Relaxed structures from a DFT study of these cases:
- As on Si's site with added H near the interface of HfO2/SiO2 on Si0.75Ge0.25(001) strained to Si
- As on Si's site near the interface of HfO2/SiO2 on Si0.75Ge0.25(001) strained to Si

They can include metastable forms and reference structures, such as a clean host or a free molecule. Learned potentials proposed many of the starting structures, and made any amorphous part.

A periodic cell (AsGe22H4Hf33O130Si99, charge +1), relaxed in HSE06:
289
Lattice="10.8885 0 0 0 10.8885 0 1.0626 -0.3853 38.1647" pbc="T T T"
O 2.844 2.76 0.127
Si 4.049 3.854 0.235
O 8.313 8.138 0.175
Si 9.48 9.266 0.212
Si 1.597 1.742 0.338
Si 2 7.061 0.293
Si 4.068 9.393 0.287
Si 7.206 6.981 0.411
Si 7.499 1.799 0.499
Si 9.134 3.564 0.503
Si 0.247 8.134 1.507
Si 8.517 0.049 1.64
Ge 2.827 0.055 1.555
Si 5.677 2.771 1.623
Si 3.071 5.507 1.638
Ge 5.583 8.178 1.636
Ge 8.3 5.386 1.745
Ge 0.061 2.748 1.772
Si 4.294 1.371 2.945
Ge 1.554 4.213 2.991
Si 9.811 6.786 2.963
Si 1.517 9.517 2.976
Ge 7.017 9.614 2.968
Si 6.912 4.089 3.144
Si 4.332 6.802 3.114
Si 9.763 1.287 3.181
Ge 8.4 8.157 4.341
Si 5.611 0.037 4.374
Ge 2.925 2.735 4.351
Si 8.345 2.711 4.427
Si 0.2 5.503 4.433
Si 2.91 8.196 4.369
Si 5.648 5.472 4.517
Si 0.256 10.838 4.471
Si 6.973 1.364 5.745
Si 1.563 6.851 5.749
Si 1.584 1.366 5.799
Si 4.252 4.103 5.776
Si 9.735 4.093 5.776
Si 7.041 6.831 5.821
Si 4.283 9.543 5.766
Si 9.738 9.514 5.769
Ge 8.352 0 7.126
Ge 5.606 2.713 7.13
Si 2.961 0.038 7.155
Si 0.206 2.728 7.155
Ge 2.902 5.478 7.151
Si 8.413 5.474 7.161
Ge 11.064 8.142 7.162
Si 5.655 8.192 7.162
Si 9.732 1.362 8.516
Si 1.538 4.106 8.54
Ge 6.994 4.118 8.518
Si 4.309 6.816 8.534
Ge 1.564 9.565 8.531
Si 4.289 1.367 8.57
Si 9.722 6.796 8.594
Si 7.011 9.533 8.555
Si 5.669 0.015 9.918
Si 11.028 -0.004 9.899
Ge 8.362 2.715 9.932
Si 2.934 2.773 9.883
Si 11.093 5.443 9.941
Si 5.647 5.476 9.925
Ge 2.956 8.17 9.942
Si 8.359 8.182 9.933
Si 1.537 1.391 11.121
Si 9.706 4.11 11.28
Si 4.266 4.152 11.307
Si 1.559 6.801 11.315
Si 6.981 6.836 11.279
Si 4.371 9.545 11.28
Si 9.692 9.539 11.341
Si 7.035 1.301 11.353
Ge 2.942 0.088 12.479
Ge 11.049 2.65 12.542
Si 2.968 5.542 12.715
Ge 8.336 5.481 12.671
Ge 5.68 8.186 12.747
Si 11.091 8.171 12.67
Si 8.338 -0.041 12.809
As 5.649 2.724 12.753
Ge 1.546 4.076 13.876
Si 1.639 9.585 13.868
Si 4.234 1.286 14.085
Si 9.77 1.306 14.063
Si 9.737 6.848 14.075
Si 7.006 4.132 14.173
Si 4.231 6.922 14.188
Ge 7.033 9.503 14.351
Si 2.623 2.525 15.236
Si 10.897 5.206 15.23
Si 0.546 0.164 15.294
Si 8.704 2.932 15.327
Si 3.248 8.775 15.355
Si 5.065 10.403 15.406
Si 5.809 5.763 15.463
Si 8.252 7.816 15.636
O 1.583 1.359 15.695
O 9.783 4.095 15.755
O 7.072 6.715 15.852
H 0.771 5.799 16.343
O 3.045 3.303 16.581
O 8.157 2.175 16.655
O 11.194 10.245 16.695
H 5.298 -0.019 16.8
O 2.472 8.658 16.815
O 5.104 5.409 16.877
O 8.892 8.055 17.121
Si 1.273 9.366 17.685
O 6.465 3.544 18.007
Si 2.577 3.376 18.134
Si 7.847 2.711 18.16
O 1.059 3.979 18.228
O 10.04 5.907 18.156
Si 5.311 4.64 18.284
Si 9.786 7.49 18.372
O 11.215 8.246 18.355
O 9.216 3.472 18.612
O 2.657 1.895 18.736
O 3.822 4.207 18.783
Si 10.492 4.485 18.817
O 1.959 10.267 18.829
O 7.435 1.507 19.122
O 5.952 5.553 19.447
Si 2.054 0.753 19.694
O 9.013 7.743 19.789
O 11.439 1.255 20.051
O 6.651 10.074 20.13
Si 7.516 0.544 20.413
O 10.702 4.712 20.381
O 9.113 0.262 20.584
O 2.923 0.575 21.029
Si 6.379 5.185 20.974
Si 10.372 1.025 21.219
O 7.816 4.522 21.238
Si 9.19 7.985 21.391
Hf 5.986 8.801 21.471
O 5.266 4.165 21.594
O 6.376 6.661 21.658
O 7.062 1.203 21.801
O 3.237 5.759 21.83
O 10.359 8.939 21.758
Hf 9.698 4.456 22.006
O 4.143 8.225 22.02
O 10.02 2.41 22.055
O 9.303 6.57 22.227
O 7.848 8.563 22.202
O 2.85 3.144 22.332
O 1.55 7.705 22.31
Si 3.877 4.372 22.36
O 11.015 0.271 22.498
Si 3.01 7.191 22.53
O 5.396 10.264 22.743
Hf 3.135 1.035 22.949
O 11.27 4.803 23.311
Hf 0.691 9.232 23.292
O 2.584 9.957 23.442
Hf 7.569 6.642 23.495
Hf 6.572 0.847 23.697
O 4.887 1.94 23.742
O 1.574 1.816 23.875
O 3.83 4.605 24.011
O 6.463 5.014 23.984
Hf 10.427 1.538 24.12
O 8.847 4.864 24.103
O 8.397 1.984 24.164
O 3.345 7.217 24.201
O 5.871 7.614 24.2
Hf 1.835 3.827 24.34
Hf 4.432 9.198 24.298
O 11.455 7.824 24.82
Hf 10.418 6.03 24.897
O 8.724 7.438 24.947
O 10.635 10.607 24.898
O 6.212 10.154 25.059
O 3.703 0.329 25.224
Hf 7.488 3.608 25.179
Hf 5.034 5.919 25.152
O 10.998 3.063 25.42
O 1.37 5.481 25.617
O 6.568 1.676 25.693
Hf 4.531 2.188 25.877
O 2.706 3.002 26.051
O 5.575 4.007 26.088
Hf 2.148 7.313 26.174
O 3.701 8.772 26.191
O 6.692 6.264 26.487
O 3.747 6.025 26.669
O 8.602 9.762 26.685
O 9.781 5.991 26.77
Hf 6.818 -0.253 26.923
Hf 8.295 7.577 26.949
O 1.451 0.769 27.02
O 1.273 9.115 27.035
Hf 10.52 10.423 26.954
O 7.978 3.749 27.072
Hf 3.011 10.467 27.077
O 9.923 1.452 27.204
Hf 0.929 2.706 27.324
O 4.685 0.889 27.509
O 6.503 8.812 27.726
Hf 6.504 4.914 28.059
O 1.933 6.893 28.228
O 9.968 7.926 28.185
O 7.255 1.132 28.346
O 10.379 3.907 28.365
Hf 8.866 2.492 28.542
O 2.237 3.776 28.481
O 4.904 3.669 28.623
Hf 3.37 5.462 28.653
O 8.018 6.168 28.707
Hf 9.95 5.851 28.911
O 5.211 6.388 29.007
O 2.764 9.71 29.035
O 10.616 10.321 29.032
Hf 0.825 8.503 29.139
Hf 5.59 1.875 29.364
O 0.916 1.86 29.522
O 7.291 3.459 29.571
Hf 5.766 8.324 29.556
O 5.398 10.471 29.807
O 3.727 1.499 30.062
O 11.059 6.929 30.277
O 9.26 1.862 30.431
Hf 2.352 2.96 30.364
O 2.89 5.096 30.537
O 7.377 8.207 30.541
Hf 10.887 0.477 30.745
Hf 3.605 10.356 30.683
O 9.538 4.637 30.92
O 0.899 9.349 31.046
O 4.41 8.472 31.06
O 5.853 2.483 31.408
Hf 7.924 3.229 31.56
O 1.944 0.837 31.765
O 1.062 3.677 31.826
Si 10.582 4.484 32.131
Si 7.712 8.401 32.105
O 3.509 3.379 32.224
O 7.073 4.911 32.252
Hf 11.158 7.853 32.3
O 9.878 0.087 32.441
O 2.397 7.204 32.425
O 9.17 7.84 32.368
O 7.463 9.944 32.487
Hf 2.515 5.178 32.615
Si 4.827 2.588 32.674
O 7.815 1.7 32.804
O 11.24 5.801 32.778
O 6.507 7.581 32.921
O 3.214 9.831 32.863
O 4.248 1.113 33.049
Si 8.411 0.238 33.088
O 4.732 5.943 33.108
Hf 4.057 7.944 33.122
Si 2.742 0.464 33.151
O 9.777 3.573 33.243
Si 6.379 5.932 33.254
O 5.425 3.3 34.015
O 11.192 8.697 34.101
O 1.921 0.773 34.47
O 2.438 5.188 34.581
O 8.267 0.052 34.713
O 7.188 5.835 34.669
Si 9.985 3.417 34.897
O 3.422 7.598 34.984
O 11.509 2.87 35.251
O 8.802 2.483 35.44
O 9.629 4.889 35.447
O 9.268 7.445 35.423
O 3.487 2.516 35.511
Si 5.111 2.773 35.537
Si 10.763 8.118 35.53
Si 1.955 1.941 35.598
Si 8.489 6.043 35.625
Si 2.446 6.437 35.597
Si 7.808 1.225 35.717
O 6.198 1.552 35.672
O 11.833 6.969 35.903
O 5.441 3.758 36.8
O 10.812 9.188 36.788
O 1.866 1.244 37.06
O 2.854 5.861 37.071
O 7.87 5.976 37.127
O 8.111 0.764 37.23
H 5.786 9.584 37.251
H 10.698 3.621 37.356
O 4.009 7.92 37.992

A periodic cell (AsGe22H4Hf33O130Si99, charge -1), relaxed in HSE06:
289
Lattice="10.8885 0 0 0 10.8885 0 1.0626 -0.3853 38.1647" pbc="T T T"
O 2.831 2.768 0.077
O 8.304 8.14 0.128
Si 4.032 3.865 0.237
Si 9.466 9.274 0.216
Si 1.59 1.75 0.343
Si 1.989 7.074 0.308
Si 4.056 9.398 0.296
Si 7.196 6.992 0.416
Si 7.483 1.808 0.513
Si 9.12 3.57 0.51
Si 0.233 8.147 1.514
Ge 2.818 0.064 1.562
Si 8.501 0.053 1.644
Si 5.657 2.786 1.621
Si 3.055 5.514 1.644
Ge 5.575 8.187 1.643
Ge 8.29 5.398 1.748
Ge 0.056 2.759 1.774
Si 4.281 1.391 2.952
Ge 1.544 4.221 3.006
Si 9.798 6.798 2.973
Si 1.504 9.53 2.985
Ge 7.007 9.622 2.981
Si 6.893 4.103 3.143
Si 4.321 6.809 3.121
Si 9.752 1.295 3.181
Si 5.604 0.059 4.375
Ge 2.916 2.747 4.372
Si 8.325 2.719 4.42
Si 0.186 5.514 4.443
Si 2.9 8.209 4.376
Ge 8.391 8.167 4.359
Si 0.243 -0.038 4.481
Si 5.634 5.481 4.529
Si 1.566 1.377 5.815
Si 6.968 1.375 5.761
Si 4.247 4.111 5.801
Si 9.707 4.098 5.77
Si 7.026 6.844 5.834
Si 1.556 6.859 5.757
Si 9.73 9.525 5.787
Si 4.275 9.572 5.761
Ge 8.348 0.013 7.151
Si 2.962 0.06 7.166
Ge 5.606 2.72 7.157
Si 11.06 2.741 7.156
Ge 2.889 5.492 7.169
Si 8.392 5.472 7.167
Si 5.643 8.229 7.158
Ge 11.061 8.152 7.178
Si 1.513 4.098 8.532
Si 4.316 6.848 8.523
Ge 1.563 9.585 8.539
Si 4.258 1.399 8.601
Si 9.717 1.38 8.553
Ge 6.966 4.154 8.552
Si 9.703 6.798 8.595
Si 6.993 9.557 8.579
Si 11.046 0.012 9.922
Si 5.659 0.05 9.948
Si 2.962 2.875 9.899
Si 11.087 5.45 9.936
Si 5.54 5.456 9.933
Ge 2.949 8.177 9.946
Si 8.347 8.179 9.939
Ge 8.319 2.722 9.967
Si 1.593 1.419 11.106
Si 6.95 6.8 11.238
Si 9.722 4.096 11.281
Si 1.588 6.769 11.321
Si 4.38 9.537 11.289
Si 9.744 9.486 11.341
Si 7.06 1.268 11.418
Si 4.457 3.97 11.376
Ge 2.992 0.112 12.496
Ge 11.08 2.635 12.545
Si 3.061 5.45 12.564
Ge 8.321 5.461 12.644
Ge 5.686 8.149 12.745
Si 11.126 8.131 12.668
Si 8.4 -0.095 12.794
As 6.384 2.015 13.565
Ge 1.618 4.083 13.827
Si 1.663 9.576 13.857
Si 9.772 1.311 14.062
Si 4.206 6.836 14.132
Si 9.742 6.805 14.07
Si 4.284 1.217 14.183
Si 7.085 4.141 14.234
Ge 7.028 9.494 14.338
Si 2.651 2.514 15.214
Si 10.995 5.209 15.217
Si 0.568 0.176 15.265
Si 3.23 8.665 15.337
Si 8.819 3.01 15.363
Si 5.825 5.754 15.435
Si 5.012 10.267 15.461
Si 8.243 7.808 15.607
O 1.591 1.374 15.714
O 9.991 4.061 15.882
O 7.046 6.739 15.895
H 0.872 5.879 16.294
O 3.049 3.312 16.576
O 8.264 2.218 16.693
O 11.213 10.253 16.685
O 2.426 8.563 16.81
O 5.122 5.384 16.867
H 5.27 10.631 16.886
O 8.887 8.054 17.116
Si 1.273 9.348 17.649
Si 2.602 3.377 18.117
O 6.5 3.539 18.068
Si 7.897 2.727 18.169
O 10.064 5.926 18.173
O 1.093 3.991 18.275
Si 5.329 4.633 18.264
Si 9.781 7.509 18.351
O 11.19 8.291 18.399
O 2.673 1.898 18.741
O 9.236 3.496 18.709
O 3.851 4.188 18.794
Si 10.524 4.507 18.814
O 1.99 10.247 18.802
O 7.491 1.503 19.127
O 5.947 5.562 19.448
Si 2.063 0.733 19.649
O 9.004 7.737 19.796
O 11.443 1.225 20.029
O 6.66 10.079 20.136
Si 7.531 0.548 20.406
O 10.733 4.755 20.393
O 9.116 0.238 20.633
O 2.915 0.566 21.013
Si 6.37 5.182 20.96
Si 10.392 1.014 21.206
O 7.809 4.536 21.267
Si 9.186 7.976 21.385
Hf 5.991 8.789 21.441
O 5.266 4.159 21.598
O 6.355 6.652 21.667
O 7.056 1.212 21.794
O 3.236 5.761 21.833
O 10.338 8.939 21.794
O 10.039 2.403 22.047
Hf 9.709 4.457 21.973
O 4.148 8.228 22.056
O 9.31 6.568 22.242
O 7.835 8.544 22.2
O 2.837 3.148 22.326
O 1.551 7.708 22.312
Si 3.873 4.368 22.35
O 11.056 0.275 22.491
Si 3.008 7.189 22.535
O 5.415 10.247 22.732
Hf 3.12 1.033 22.913
O 11.263 4.798 23.315
Hf 0.693 9.235 23.291
O 2.591 9.96 23.445
Hf 7.563 6.621 23.48
Hf 6.569 0.842 23.675
O 4.875 1.923 23.726
O 1.58 1.819 23.882
O 3.828 4.595 24.007
O 6.456 4.998 23.991
Hf 10.431 1.543 24.098
O 8.842 4.86 24.114
O 8.399 1.98 24.159
O 3.336 7.205 24.208
O 5.868 7.595 24.216
Hf 1.833 3.827 24.336
Hf 4.439 9.187 24.281
O 11.451 7.828 24.822
Hf 10.411 6.032 24.884
O 8.71 7.434 24.942
O 10.629 10.613 24.891
O 6.212 10.149 25.05
O 3.705 0.323 25.236
Hf 7.49 3.602 25.174
Hf 5.029 5.909 25.152
O 10.995 3.054 25.418
O 1.361 5.481 25.616
O 6.563 1.672 25.68
Hf 4.524 2.179 25.858
O 2.704 3.003 26.053
O 5.573 3.999 26.097
Hf 2.145 7.311 26.17
O 3.697 8.767 26.184
O 6.684 6.263 26.494
O 3.741 6.018 26.669
O 8.6 9.762 26.68
O 9.776 5.995 26.763
Hf 6.818 -0.247 26.909
Hf 8.29 7.574 26.939
Hf 10.52 10.424 26.946
O 1.45 0.767 27.018
O 1.272 9.116 27.033
O 7.975 3.748 27.071
Hf 3.013 10.464 27.071
O 9.922 1.45 27.207
Hf 0.928 2.704 27.318
O 4.684 0.898 27.508
O 6.492 8.824 27.72
Hf 6.5 4.912 28.058
O 1.933 6.897 28.227
O 9.964 7.929 28.179
O 7.251 1.137 28.338
O 10.377 3.909 28.357
Hf 8.864 2.494 28.54
O 2.23 3.78 28.478
O 4.897 3.682 28.637
Hf 3.369 5.463 28.654
O 8.016 6.168 28.705
Hf 9.948 5.853 28.904
O 5.207 6.396 29.006
O 2.764 9.711 29.036
O 10.612 10.322 29.026
Hf 0.821 8.504 29.136
Hf 5.585 1.877 29.361
O 0.911 1.863 29.517
Hf 5.757 8.333 29.549
O 7.289 3.459 29.568
O 5.397 10.486 29.811
O 3.719 1.505 30.053
O 11.056 6.929 30.267
O 9.259 1.865 30.426
Hf 2.345 2.966 30.361
O 2.881 5.1 30.535
O 7.369 8.214 30.53
Hf 10.882 0.478 30.741
Hf 3.601 10.365 30.685
O 9.535 4.641 30.909
O 0.887 9.35 31.043
O 4.405 8.481 31.054
O 5.843 2.491 31.401
Hf 7.919 3.234 31.56
O 1.936 0.837 31.756
O 1.053 3.677 31.822
Si 10.573 4.486 32.126
Si 7.706 8.4 32.097
O 3.5 3.38 32.218
O 7.063 4.917 32.238
O 9.164 7.835 32.347
Hf 11.153 7.857 32.306
O 9.87 0.092 32.434
O 2.39 7.206 32.416
O 7.462 9.943 32.481
Hf 2.507 5.179 32.621
Si 4.819 2.592 32.672
O 7.803 1.695 32.783
O 11.233 5.802 32.77
O 6.5 7.583 32.909
O 3.202 9.833 32.856
O 4.24 1.109 33.024
Si 8.403 0.24 33.088
Si 2.732 0.467 33.148
O 4.725 5.947 33.098
Hf 4.047 7.946 33.124
O 9.759 3.578 33.23
Si 6.372 5.934 33.25
O 5.418 3.302 34.007
O 11.171 8.711 34.091
O 1.907 0.777 34.459
O 2.438 5.199 34.576
O 8.253 0.061 34.707
O 7.18 5.837 34.658
Si 9.973 3.423 34.895
O 3.411 7.604 34.972
O 11.5 2.874 35.224
O 8.781 2.489 35.411
O 9.618 4.9 35.426
O 9.253 7.453 35.395
O 3.474 2.521 35.475
Si 5.098 2.781 35.539
Si 10.745 8.13 35.529
Si 1.944 1.945 35.598
Si 8.477 6.052 35.628
Si 2.435 6.445 35.605
Si 7.794 1.231 35.723
O 6.184 1.555 35.654
O 11.815 6.971 35.864
O 5.429 3.771 36.786
O 10.805 9.195 36.777
O 1.857 1.248 37.048
O 2.833 5.878 37.071
O 7.858 5.985 37.119
O 8.106 0.778 37.225
H 10.659 3.604 37.343
H 5.768 9.585 37.251
O 4.001 7.922 37.977

A periodic cell (AsGe22H4Hf33O130Si99, charge -1), relaxed in HSE06:
289
Lattice="10.8885 0 0 0 10.8885 0 1.0626 -0.3853 38.1647" pbc="T T T"
O 2.834 2.774 0.08
O 8.307 8.147 0.131
Si 4.038 3.868 0.24
Si 9.472 9.278 0.22
Si 1.594 1.753 0.347
Si 1.995 7.076 0.311
Si 4.064 9.399 0.3
Si 7.201 6.996 0.42
Si 7.492 1.808 0.514
Si 9.128 3.571 0.513
Si 0.24 8.149 1.514
Ge 2.824 0.065 1.563
Si 5.666 2.786 1.618
Si 3.061 5.517 1.65
Si 8.507 0.057 1.653
Ge 8.298 5.401 1.748
Ge 5.581 8.191 1.651
Ge 0.062 2.761 1.781
Si 4.291 1.39 2.95
Ge 1.551 4.223 3.015
Si 9.805 6.801 2.974
Si 1.511 9.532 2.987
Ge 7.014 9.626 2.992
Si 6.903 4.101 3.142
Si 4.327 6.811 3.127
Si 9.759 1.299 3.191
Si 5.605 0.066 4.384
Ge 2.929 2.745 4.372
Si 8.334 2.726 4.432
Si 0.191 5.521 4.448
Si 2.905 8.213 4.381
Ge 8.398 8.166 4.364
Si 0.253 -0.036 4.486
Si 5.644 5.478 4.526
Si 1.583 1.377 5.817
Si 6.968 1.386 5.766
Si 4.254 4.115 5.798
Si 9.715 4.112 5.783
Si 7.034 6.835 5.833
Si 1.558 6.869 5.764
Si 9.736 9.53 5.789
Si 4.274 9.578 5.768
Ge 8.35 0.019 7.14
Si 11.084 2.746 7.149
Si 5.647 8.217 7.143
Si 2.96 0.057 7.177
Ge 5.604 2.729 7.167
Ge 2.898 5.494 7.16
Si 8.4 5.485 7.179
Ge 11.062 8.159 7.186
Si 9.731 1.382 8.526
Si 1.536 4.113 8.539
Si 4.313 6.842 8.519
Si 4.282 1.375 8.61
Ge 6.995 4.139 8.563
Si 9.714 6.803 8.611
Si 7.001 9.546 8.554
Ge 1.567 9.582 8.559
Si 5.688 0.019 9.925
Si 11.024 0.017 9.915
Si 2.928 2.819 9.887
Si 5.611 5.519 9.911
Si 11.097 5.453 9.943
Si 8.351 8.199 9.936
Ge 8.357 2.697 9.953
Ge 2.961 8.171 9.953
Si 1.55 1.41 11.127
Si 9.699 4.124 11.274
Si 4.207 4.256 11.27
Si 1.543 6.817 11.326
Si 6.97 6.845 11.271
Si 4.367 9.566 11.284
Si 9.678 9.56 11.349
Si 7.073 1.251 11.37
Ge 2.959 0.115 12.491
Ge 11.045 2.661 12.534
Si 11.075 8.191 12.648
As 5.637 2.716 12.713
Ge 8.317 5.482 12.654
Si 2.948 5.569 12.688
Ge 5.67 8.19 12.746
Si 8.344 -0.048 12.804
Ge 1.577 4.07 13.858
Si 1.648 9.593 13.851
Si 9.768 1.3 14.049
Si 9.734 6.834 14.049
Si 4.282 1.271 14.111
Si 7.007 4.111 14.147
Si 4.223 6.895 14.178
Ge 7.042 9.503 14.348
Si 2.649 2.5 15.208
Si 10.904 5.19 15.187
Si 0.559 0.179 15.264
Si 8.703 2.947 15.284
Si 3.256 8.763 15.319
Si 5.832 5.736 15.418
Si 5.055 10.381 15.405
Si 8.245 7.799 15.598
O 1.545 1.405 15.714
O 9.809 4.076 15.763
O 7.038 6.739 15.877
H 0.75 5.804 16.314
O 8.143 2.209 16.637
O 3.065 3.287 16.572
O 11.202 10.257 16.684
H 5.295 -0.08 16.814
O 5.141 5.348 16.85
O 2.475 8.642 16.802
O 8.887 8.044 17.108
Si 1.279 9.361 17.641
Si 7.864 2.702 18.141
Si 2.589 3.372 18.104
O 6.463 3.508 18.122
O 1.071 3.974 18.234
O 10.044 5.909 18.178
Si 5.311 4.627 18.266
Si 9.791 7.498 18.337
O 11.215 8.259 18.353
O 9.225 3.464 18.632
O 2.664 1.902 18.748
O 3.821 4.208 18.784
Si 10.503 4.479 18.791
O 1.96 10.253 18.818
O 7.512 1.462 19.097
O 5.929 5.568 19.442
Si 2.049 0.741 19.658
O 9.027 7.748 19.785
O 11.431 1.24 20.038
O 6.659 10.065 20.132
Si 7.53 0.535 20.399
O 10.711 4.695 20.373
O 9.112 0.227 20.649
Si 6.366 5.176 20.949
O 2.905 0.568 21.017
Si 10.386 1.011 21.216
O 7.807 4.528 21.249
Si 9.191 7.974 21.378
Hf 5.99 8.779 21.44
O 5.262 4.154 21.593
O 6.356 6.644 21.663
O 7.044 1.213 21.777
O 3.234 5.757 21.832
O 10.339 8.935 21.802
Hf 9.701 4.449 21.972
O 10.028 2.396 22.061
O 4.146 8.224 22.053
O 9.309 6.559 22.226
O 7.837 8.536 22.191
O 2.834 3.146 22.328
Si 3.872 4.365 22.349
O 1.55 7.704 22.315
O 11.058 0.273 22.496
Si 3.008 7.185 22.535
O 5.42 10.24 22.729
Hf 3.114 1.032 22.917
O 11.262 4.795 23.309
Hf 0.694 9.233 23.296
O 2.594 9.956 23.445
Hf 7.565 6.618 23.475
Hf 6.567 0.843 23.665
O 4.873 1.92 23.721
O 1.578 1.818 23.886
O 3.83 4.592 24.006
O 6.457 4.996 23.988
Hf 10.429 1.54 24.106
O 8.841 4.856 24.108
O 8.396 1.974 24.158
O 3.338 7.202 24.208
O 5.871 7.593 24.21
Hf 1.832 3.827 24.334
Hf 4.441 9.185 24.279
O 11.451 7.824 24.825
Hf 10.412 6.028 24.883
O 8.713 7.43 24.937
O 10.631 10.609 24.894
O 6.212 10.15 25.047
O 3.703 0.324 25.235
Hf 7.488 3.599 25.173
Hf 5.031 5.908 25.151
O 10.993 3.057 25.419
O 1.363 5.479 25.613
O 6.56 1.672 25.675
Hf 4.523 2.178 25.857
O 2.703 3.003 26.052
O 5.573 3.999 26.095
Hf 2.147 7.31 26.17
O 3.699 8.767 26.183
O 6.686 6.263 26.491
O 3.743 6.017 26.668
O 8.601 9.76 26.677
O 9.776 5.993 26.761
Hf 6.819 -0.247 26.905
Hf 8.292 7.572 26.936
Hf 10.52 10.421 26.949
O 1.45 0.765 27.019
O 1.274 9.115 27.033
O 7.975 3.747 27.068
Hf 3.014 10.463 27.07
O 9.922 1.448 27.205
Hf 0.93 2.704 27.319
O 4.685 0.898 27.506
O 6.492 8.825 27.719
Hf 6.502 4.912 28.057
O 1.935 6.896 28.226
O 9.967 7.929 28.176
O 7.252 1.137 28.335
O 10.378 3.909 28.356
Hf 8.865 2.493 28.539
O 2.232 3.78 28.479
O 4.9 3.683 28.636
Hf 3.373 5.462 28.655
O 8.018 6.168 28.703
Hf 9.95 5.853 28.904
O 5.21 6.397 29.004
O 2.767 9.711 29.036
O 10.614 10.321 29.028
Hf 0.824 8.504 29.137
Hf 5.587 1.877 29.361
O 0.913 1.863 29.517
Hf 5.759 8.334 29.549
O 7.292 3.46 29.567
O 5.399 10.488 29.812
O 3.721 1.506 30.052
O 11.058 6.929 30.266
O 9.261 1.864 30.424
Hf 2.347 2.967 30.363
O 2.885 5.099 30.535
O 7.371 8.215 30.53
Hf 10.885 0.478 30.742
Hf 3.603 10.366 30.686
O 9.538 4.642 30.909
O 0.892 9.35 31.043
O 4.408 8.482 31.054
O 5.845 2.492 31.401
Hf 7.922 3.236 31.56
O 1.938 0.838 31.757
O 1.056 3.678 31.822
Si 10.576 4.487 32.127
Si 7.709 8.402 32.096
O 3.503 3.381 32.219
O 7.067 4.918 32.24
O 9.168 7.837 32.346
Hf 11.157 7.859 32.309
O 9.873 0.093 32.434
O 2.394 7.207 32.417
O 7.465 9.944 32.48
Hf 2.511 5.18 32.623
Si 4.823 2.592 32.673
O 7.807 1.697 32.782
O 11.237 5.804 32.77
O 6.504 7.584 32.91
O 3.204 9.834 32.856
O 4.244 1.109 33.023
Si 8.406 0.242 33.088
Si 2.735 0.468 33.15
O 4.729 5.948 33.1
Hf 4.051 7.947 33.126
O 9.763 3.58 33.231
Si 6.377 5.935 33.252
O 5.423 3.301 34.008
O 11.174 8.713 34.093
O 1.912 0.779 34.462
O 2.442 5.201 34.577
O 8.255 0.062 34.707
O 7.184 5.84 34.661
Si 9.977 3.425 34.897
O 3.414 7.605 34.972
O 11.504 2.876 35.225
O 8.786 2.489 35.411
O 9.621 4.901 35.429
O 9.258 7.454 35.397
O 3.479 2.522 35.476
Si 5.104 2.782 35.542
Si 10.749 8.132 35.532
Si 1.949 1.946 35.6
Si 8.481 6.054 35.632
Si 2.439 6.446 35.608
Si 7.8 1.231 35.726
O 6.19 1.557 35.658
O 11.819 6.972 35.864
O 5.433 3.774 36.788
O 10.81 9.197 36.78
O 1.861 1.252 37.052
O 2.838 5.88 37.073
O 7.862 5.99 37.123
O 8.117 0.776 37.226
H 10.669 3.603 37.346
H 5.777 9.585 37.255
O 4.011 7.921 37.978
